DFT results

| crystal | space group | functional | result |
|---|---|---|---|
| tetragonal Mn₂Ni₅Sb | I4/mmm | PBEsol+DMFT | highest long-lived on-site d-electron moment in the paramagnetic (PM) phase 3.426 μB; instantaneous d-shell moment (maximum over sites) 3.610 μB |
| monoclinic PdZr₂Si₂ | C2/m | SevenNet-0 (machine-learned potential) | minimum optical phonon frequency ω_min at the Γ point (imaginary modes negative) 75.57 1/cm |